Calculated properties

Ac₂CCl₂ (R3̄m, #166); r2SCAN+rVV10, averaged at 300 K; ⟨mh*⟩ 2.11 m_0